DFT results

RhTeI [P2$_1$/m, no. 11]; r2SCAN+rVV10; calculated energy gap: 0.7 eV
Lu$_5$Co$_4$Si$_{14}$ [P2$_1$/c, no. 14]; r²SCAN; calculated energy gap: 0.0 eV
Pb2CuPuO8 [C2/m]; HSE06; calculated energy gap: 2.1 eV
C$_{10}$H$_{18}$N$_4$O$_3$ [Cmcm, no. 63]; HSE06; calculated energy gap: 3.9 eV